Relaxed structures from a DFT study of As on In's site at the In core of the 90° Shockley partial in InP (F-43m)

They can include metastable forms and reference structures, such as a clean host or a free molecule. Learned potentials proposed many of the starting structures, and made any amorphous part.

The defect in the dipole's cell (AsIn287P288, charge -2), relaxed in r2SCAN:
576
Lattice="20.4103 -20.5032 0.021 22.9027 20.5032 -0.0398 0 0 16.707" pbc="T T T"
P 21.222 -17.527 0.033
In 23.614 -16.667 0.028
P 16.275 -14.1 0.035
P 23.506 -14.109 0.011
In 18.69 -13.245 0.028
P 11.418 -10.677 0.043
P 18.669 -10.68 0.015
In 13.836 -9.789 0.013
In 21.082 -9.827 0.005
In 8.944 -6.377 0.036
P 8.844 -3.828 0.046
In 3.965 -2.985 0.036
P 39.675 -0.435 -0.001
In 1.14 0.42 0.018
P 36.864 2.929 0.023
P 7.914 2.954 0.003
In 39.267 3.832 0.013
P 17.432 6.439 -0.015
P 24.599 6.414 -0.02
P 31.89 6.351 0.035
In 34.32 7.232 0.026
In 27.025 7.253 -0.01
P 19.832 9.841 -0.008
P 27.051 9.816 -0.004
In 15.032 10.642 0.011
In 22.23 10.698 -0.014
In 29.472 10.672 0.017
P 29.435 13.234 0.005
P 22.177 13.253 -0.007
In 17.351 14.102 0.011
In 24.581 14.105 -0.008
P 24.456 16.66 -0.012
In 19.591 17.523 0.004
P 37.63 -3.856 0.054
In 33.005 -3.065 0.137
P 3.574 -0.44 0.066
In 37.196 0.342 0.083
In 31.895 3.761 0.087
P 14.985 13.185 0.062
In 8.143 0.38 0.157
In 14.459 0.565 0.196
P 33.659 -0.706 0.52
In 12.024 0.564 1.604
P 29.458 -10.706 2.047
In 12.671 -6.305 2.05
P 12.758 -3.732 1.957
In 29.594 -3.044 2.049
P 29.983 -0.511 1.991
P 22.945 -0.428 2.022
In 25.4 0.433 1.952
P 11.444 3.039 2.02
P 25.716 2.984 2.035
In 28.182 3.801 2.04
In 13.799 3.946 2.031
In 9.079 7.251 1.992
P 17.621 -17.514 2.13
In 20.024 -16.658 2.123
P 19.913 -14.098 2.111
P 27.084 -14.061 2.066
In 15.023 -13.274 2.125
In 22.315 -13.247 2.101
P 15.031 -10.686 2.107
P 22.279 -10.688 2.091
In 31.865 -9.894 2.063
In 10.216 -9.772 2.134
In 17.457 -9.824 2.104
In 24.678 -9.828 2.081
P 31.854 -7.362 2.06
P 17.509 -7.255 2.098
P 24.705 -7.274 2.074
P 10.229 -7.184 2.122
In 19.936 -6.402 2.085
In 27.107 -6.432 2.061
P 27.196 -3.878 2.052
P 5.218 -3.826 2.136
P 20.09 -3.841 2.079
In 22.518 -2.968 2.058
In 15.277 -2.929 2.062
In 36.482 -2.879 2.148
P 15.9 -0.442 2.088
In 18.27 0.425 2.081
In 40.874 0.432 2.073
P 4.383 2.978 2.098
P 18.503 2.984 2.058
In 35.58 3.656 2.14
In 6.745 3.899 2.056
In 20.896 3.859 2.058
P 35.515 6.287 2.102
P 21.001 6.416 2.066
P 28.25 6.377 2.068
P 13.847 6.477 2.063
In 30.688 7.221 2.13
In 16.247 7.279 2.073
In 23.404 7.28 2.068
P 16.242 9.821 2.092
P 23.432 9.839 2.077
P 30.707 9.809 2.104
In 18.628 10.691 2.079
In 25.844 10.694 2.081
P 18.571 13.239 2.085
P 25.804 13.254 2.085
In 20.959 14.102 2.081
In 28.22 14.119 2.094
P 20.83 16.65 2.076
In 23.216 17.513 2.074
P 22.883 20.063 2.065
In 34.219 -6.444 2.182
In 7.642 -2.921 2.165
P 36.036 -0.398 2.196
In 4.728 0.428 2.183
P 33.056 2.836 2.207
P 34.151 -3.916 2.267
P 7.148 -0.401 2.332
In 32.396 0.315 2.421
P 12.392 -0.446 3.944
In 28.813 0.419 4.017
In 28.257 -9.877 4.136
P 28.25 -7.337 4.145
In 30.663 -6.583 4.147
P 30.648 -4.068 4.114
In 26.08 -2.989 4.139
In 11.65 -2.897 4.111
P 26.42 -0.442 4.113
In 21.796 0.44 4.141
In 37.424 0.415 4.089
P 14.938 2.978 4.104
P 22.092 2.993 4.137
In 17.324 3.842 4.143
In 24.513 3.855 4.125
In 10.266 3.955 4.098
P 24.619 6.42 4.147
P 10.262 6.492 4.102
In 12.66 7.299 4.147
In 27.042 7.276 4.148
P 21.221 -17.518 4.217
In 23.617 -16.66 4.209
P 16.296 -14.08 4.209
P 23.509 -14.104 4.191
In 18.709 -13.236 4.2
In 25.903 -13.249 4.173
P 11.419 -10.689 4.213
P 18.679 -10.675 4.189
P 25.856 -10.698 4.166
In 13.832 -9.777 4.191
In 21.091 -9.825 4.18
P 21.132 -7.266 4.171
P 13.859 -7.192 4.17
In 16.307 -6.371 4.187
In 23.538 -6.402 4.161
In 9.03 -6.238 4.211
P 37.703 -3.864 4.185
P 16.434 -3.808 4.186
P 23.671 -3.846 4.152
P 9.07 -3.631 4.222
In 3.932 -2.997 4.212
In 18.897 -2.964 4.165
P 3.516 -0.456 4.229
P 19.371 -0.434 4.201
P 39.847 -0.429 4.228
In 1.12 0.431 4.203
In 14.775 0.406 4.193
P 29.362 2.938 4.16
P 36.914 2.966 4.227
P 7.88 3.109 4.154
In 39.309 3.859 4.184
P 31.888 6.318 4.234
P 17.413 6.399 4.158
In 34.316 7.22 4.179
In 19.806 7.266 4.154
P 12.648 9.835 4.151
P 19.823 9.82 4.162
P 27.08 9.847 4.163
In 15.05 10.655 4.181
In 22.22 10.685 4.165
In 29.504 10.728 4.179
P 15.022 13.191 4.217
P 22.167 13.239 4.17
P 29.509 13.311 4.174
In 17.39 14.099 4.18
In 24.568 14.094 4.171
P 24.433 16.647 4.17
In 19.658 17.525 4.181
In 31.882 3.717 4.288
In 32.95 -3.105 4.372
In 8.357 0.586 4.383
P 32.285 -0.619 5.008
In 10.846 0.595 5.622
P 30.215 -0.633 5.888
P 29.455 -10.664 6.237
In 27.118 -6.446 6.237
P 27.205 -3.893 6.229
P 20.093 -3.845 6.248
In 29.609 -3.12 6.188
In 22.515 -2.972 6.241
P 36.251 -0.458 6.188
P 22.922 -0.432 6.245
In 25.327 0.463 6.217
P 11.439 3.043 6.15
P 18.503 2.985 6.231
P 25.689 3.007 6.229
In 13.83 3.866 6.201
In 20.904 3.852 6.224
In 28.136 3.857 6.211
P 13.843 6.421 6.215
P 21.005 6.413 6.239
P 28.234 6.419 6.249
In 9.066 7.297 6.196
In 16.235 7.265 6.244
In 23.41 7.274 6.235
P 17.632 -17.501 6.325
In 20.038 -16.648 6.316
P 19.917 -14.089 6.296
P 27.088 -14.062 6.275
In 15.073 -13.22 6.296
In 22.323 -13.243 6.285
P 22.284 -10.684 6.272
P 15.05 -10.649 6.283
In 31.862 -9.858 6.261
In 10.217 -9.771 6.295
In 17.476 -9.813 6.278
In 24.685 -9.826 6.256
P 17.523 -7.252 6.266
P 24.711 -7.272 6.25
P 31.855 -7.322 6.263
P 10.23 -7.181 6.297
In 34.247 -6.487 6.325
In 19.946 -6.401 6.26
In 12.672 -6.308 6.283
P 5.208 -3.842 6.288
P 12.751 -3.727 6.289
In 36.536 -3.007 6.272
In 7.619 -2.916 6.288
In 15.255 -2.92 6.296
P 7.005 -0.426 6.343
In 4.635 0.424 6.327
In 18.167 0.436 6.287
In 40.967 0.459 6.304
P 4.384 2.983 6.279
In 35.676 3.843 6.301
In 6.754 3.89 6.265
P 35.56 6.41 6.282
In 30.675 7.252 6.289
P 16.241 9.812 6.265
P 23.434 9.833 6.251
P 30.702 9.832 6.273
In 18.633 10.672 6.253
In 25.847 10.685 6.252
P 18.589 13.22 6.258
P 25.803 13.245 6.256
In 20.974 14.095 6.267
In 28.217 14.107 6.255
P 20.854 16.646 6.271
In 23.238 17.519 6.273
P 22.965 20.075 6.31
P 34.204 -3.948 6.406
P 15.726 -0.391 6.393
P 33.25 2.923 6.397
In 33.915 0.431 6.709
P 10.538 -0.468 7.949
In 29.115 0.435 8.099
P 26.618 -0.429 8.216
In 10.296 3.928 8.23
P 25.88 -10.656 8.347
In 28.283 -9.815 8.329
P 28.307 -7.263 8.331
In 23.545 -6.396 8.339
In 30.712 -6.428 8.343
P 30.792 -3.867 8.318
P 23.688 -3.835 8.327
In 18.919 -2.981 8.343
In 26.099 -2.96 8.303
In 11.277 -2.911 8.272
In 21.753 0.45 8.32
In 37.374 0.395 8.27
P 7.948 2.986 8.325
P 22.071 2.998 8.325
P 29.396 2.977 8.273
P 15.03 3.122 8.303
In 17.4 3.92 8.32
In 24.492 3.87 8.316
P 24.599 6.426 8.334
P 10.257 6.467 8.274
P 17.453 6.461 8.329
In 12.663 7.264 8.297
In 19.842 7.302 8.331
In 27.023 7.268 8.341
P 12.654 9.801 8.311
P 27.053 9.83 8.349
P 19.843 9.851 8.346
In 22.242 10.7 8.345
In 17.394 14.05 8.348
P 21.246 -17.517 8.407
In 23.638 -16.657 8.396
P 16.283 -14.083 8.394
P 23.525 -14.096 8.374
In 18.702 -13.235 8.384
In 25.909 -13.206 8.357
P 11.415 -10.663 8.394
P 18.675 -10.671 8.373
In 13.838 -9.79 8.378
In 21.09 -9.82 8.36
P 21.134 -7.259 8.352
P 13.884 -7.215 8.361
In 8.95 -6.366 8.387
In 16.327 -6.394 8.36
P 37.695 -3.911 8.365
P 8.856 -3.81 8.392
P 16.477 -3.84 8.35
In 3.982 -2.977 8.395
P 19.352 -0.447 8.351
P 39.778 -0.444 8.366
In 8.192 0.411 8.415
P 36.894 2.941 8.39
In 31.888 3.769 8.417
In 39.302 3.856 8.374
P 31.886 6.357 8.38
In 34.31 7.253 8.365
In 15.047 10.646 8.354
In 29.474 10.684 8.362
P 15.008 13.189 8.401
P 29.44 13.248 8.352
P 22.19 13.254 8.357
In 24.595 14.107 8.353
P 24.475 16.662 8.359
In 19.644 17.502 8.358
P 3.626 -0.431 8.497
In 1.204 0.437 8.453
In 14.586 0.607 8.472
In 33.203 -3.078 8.572
P 33.946 -0.612 9.19
In 12.065 0.623 9.611
P 35.97 -0.612 10.168
P 12.739 -3.67 10.326
P 29.994 -0.496 10.267
In 25.378 0.446 10.308
P 11.447 3.047 10.289
P 27.098 -14.079 10.431
P 22.286 -10.683 10.445
P 29.451 -10.685 10.414
In 31.864 -9.904 10.418
In 24.686 -9.822 10.436
P 31.845 -7.371 10.415
P 24.717 -7.268 10.425
In 19.936 -6.402 10.442
In 27.12 -6.424 10.414
In 12.665 -6.262 10.416
P 27.217 -3.867 10.391
P 20.086 -3.841 10.441
In 22.51 -2.966 10.409
In 29.617 -3.04 10.391
In 15.273 -2.914 10.41
P 22.933 -0.425 10.394
P 18.505 2.988 10.415
P 25.708 2.993 10.39
In 28.17 3.818 10.392
In 6.783 3.874 10.398
In 20.899 3.863 10.419
In 13.802 3.956 10.358
P 35.505 6.317 10.444
P 21.002 6.422 10.427
P 28.245 6.39 10.42
P 13.851 6.485 10.403
In 9.074 7.28 10.368
In 16.255 7.277 10.418
In 23.407 7.284 10.429
P 16.249 9.818 10.44
P 23.438 9.844 10.439
In 18.636 10.684 10.439
In 25.851 10.7 10.441
P 25.819 13.263 10.446
In 20.969 14.096 10.445
In 28.237 14.131 10.45
In 23.227 17.513 10.441
P 17.639 -17.504 10.493
In 20.046 -16.648 10.489
P 19.917 -14.092 10.47
In 15.024 -13.264 10.48
In 22.321 -13.241 10.457
P 15.03 -10.678 10.472
In 10.217 -9.758 10.486
In 17.457 -9.822 10.462
P 17.51 -7.253 10.462
P 10.233 -7.169 10.474
In 34.228 -6.544 10.54
P 5.243 -3.809 10.493
In 36.512 -3.121 10.47
In 7.667 -2.907 10.527
P 15.852 -0.422 10.463
In 18.236 0.432 10.455
In 40.868 0.447 10.473
P 4.42 2.968 10.46
In 35.545 3.709 10.456
In 30.68 7.243 10.469
P 30.706 9.827 10.451
P 18.579 13.234 10.454
P 20.838 16.649 10.453
P 22.873 20.062 10.457
In 4.879 0.428 10.563
P 33.024 2.882 10.563
P 34.165 -4.014 10.693
P 7.366 -0.353 10.695
In 32.31 0.403 10.869
P 12.135 -0.252 12.042
In 28.814 0.418 12.329
P 26.424 -0.443 12.446
P 14.917 2.979 12.436
In 10.298 3.927 12.39
P 23.51 -14.11 12.545
In 25.904 -13.259 12.528
P 18.671 -10.688 12.543
P 25.852 -10.709 12.521
In 28.251 -9.886 12.51
In 13.826 -9.751 12.549
In 21.083 -9.833 12.532
P 21.13 -7.274 12.523
P 28.239 -7.346 12.504
P 13.85 -7.159 12.531
In 30.654 -6.608 12.509
In 16.303 -6.353 12.543
In 23.535 -6.406 12.509
P 30.624 -4.091 12.459
P 23.667 -3.85 12.494
P 16.415 -3.789 12.547
In 18.884 -2.961 12.523
In 26.073 -2.989 12.473
In 11.611 -2.774 12.466
P 39.568 -0.435 12.475
In 14.585 0.418 12.505
In 21.771 0.439 12.509
In 37.072 0.409 12.475
P 29.352 2.94 12.501
P 22.083 2.99 12.5
P 36.848 2.967 12.531
P 7.92 3.093 12.526
In 17.308 3.84 12.492
In 39.283 3.832 12.526
In 24.508 3.852 12.488
P 17.403 6.397 12.512
P 24.618 6.417 12.507
P 10.274 6.463 12.452
In 34.311 7.235 12.538
In 12.667 7.281 12.498
In 19.797 7.266 12.515
In 27.042 7.273 12.511
P 12.645 9.815 12.504
P 19.818 9.823 12.529
P 27.083 9.845 12.522
In 15.054 10.614 12.54
In 22.218 10.686 12.526
In 29.505 10.728 12.537
P 22.168 13.242 12.536
P 29.513 13.312 12.531
In 17.379 14.075 12.549
In 24.573 14.096 12.531
P 24.443 16.651 12.533
In 19.615 17.527 12.529
P 21.244 -17.521 12.574
In 23.641 -16.664 12.563
P 16.272 -14.104 12.561
In 18.69 -13.25 12.554
P 11.419 -10.675 12.565
In 9.036 -6.244 12.57
P 37.668 -3.877 12.597
P 9.07 -3.637 12.579
In 3.946 -2.994 12.57
P 3.572 -0.448 12.569
P 19.334 -0.427 12.575
In 1.153 0.429 12.565
In 31.846 3.784 12.64
P 31.874 6.364 12.579
P 15.022 13.144 12.586
In 32.919 -3.146 12.76
In 8.516 0.632 12.857
P 32.2 -0.656 13.276
As 11.033 0.548 14.056
P 30.161 -0.67 14.207
P 11.401 2.911 14.439
In 29.555 -3.161 14.531
P 19.898 -14.108 14.644
P 27.09 -14.077 14.628
In 22.304 -13.257 14.632
P 15.047 -10.653 14.628
P 22.269 -10.698 14.622
P 29.45 -10.713 14.596
In 31.852 -9.894 14.617
In 17.471 -9.813 14.629
In 24.667 -9.839 14.605
P 31.831 -7.363 14.621
P 17.521 -7.251 14.614
P 24.691 -7.286 14.6
In 27.095 -6.463 14.592
In 19.945 -6.404 14.61
In 12.653 -6.241 14.631
P 27.155 -3.911 14.57
P 5.211 -3.846 14.647
P 20.094 -3.848 14.596
In 22.518 -2.978 14.59
In 7.628 -2.943 14.646
P 36.054 -0.453 14.604
P 22.938 -0.439 14.589
In 18.057 0.436 14.632
In 40.783 0.424 14.59
In 25.352 0.45 14.573
P 4.402 2.978 14.633
P 18.47 2.978 14.586
P 25.692 2.996 14.584
In 13.812 3.801 14.555
In 20.881 3.842 14.583
In 28.142 3.838 14.577
In 6.772 3.882 14.639
P 13.815 6.367 14.572
P 20.995 6.404 14.596
P 28.239 6.404 14.606
P 35.553 6.397 14.628
In 9.08 7.245 14.561
In 16.211 7.231 14.605
In 23.403 7.266 14.593
P 16.227 9.783 14.633
P 23.432 9.826 14.607
P 30.704 9.836 14.632
In 18.613 10.673 14.617
In 25.845 10.679 14.609
P 18.564 13.226 14.639
P 25.805 13.24 14.612
In 20.95 14.105 14.619
In 28.22 14.101 14.615
P 20.816 16.661 14.622
In 23.207 17.523 14.616
P 22.839 20.073 14.592
P 17.599 -17.517 14.658
In 20.014 -16.669 14.653
In 15.063 -13.227 14.651
In 10.222 -9.77 14.657
P 10.233 -7.179 14.655
In 34.222 -6.531 14.682
P 12.695 -3.642 14.651
In 36.442 -2.99 14.671
In 15.214 -2.891 14.652
P 7.091 -0.432 14.698
P 15.576 -0.349 14.73
In 4.699 0.424 14.664
P 33.193 2.968 14.714
In 35.631 3.824 14.661
In 30.673 7.258 14.659
P 34.146 -4.011 14.771
In 33.631 0.453 15.046
In 29.173 0.398 16.489
P 10.496 -0.432 16.645
P 26.649 -0.442 16.571
P 29.409 2.953 16.633
In 10.294 3.786 16.607
P 10.268 6.357 16.622
In 25.887 -13.219 16.699
P 25.855 -10.675 16.694
In 28.261 -9.859 16.678
P 21.128 -7.265 16.703
P 28.258 -7.317 16.683
P 13.881 -7.212 16.684
In 30.656 -6.499 16.7
In 16.323 -6.385 16.704
In 23.538 -6.402 16.693
P 30.656 -3.968 16.663
P 16.468 -3.83 16.688
P 23.684 -3.842 16.679
In 18.915 -2.98 16.688
In 26.096 -2.965 16.665
In 11.239 -2.852 16.704
P 19.334 -0.444 16.66
In 21.747 0.439 16.654
P 22.067 2.988 16.673
P 14.985 3.075 16.674
In 17.358 3.895 16.68
In 24.491 3.857 16.671
In 12.651 7.229 16.659
In 19.823 7.29 16.684
P 12.645 9.771 16.669
